isolated Sr atom on defective free-standing ML 1H-MoSe2 (one V_Se, upper Se sublayer), adsorption from the upper side, relaxed; r2SCAN+rVV10; Bader charge of Sr 1.47 e; Hirshfeld moment of Sr 0.13 μB; net spin moment 2 μB; shortest Sr-Mo distance 3.31 Å; shortest Sr-Se distance 3.33 Å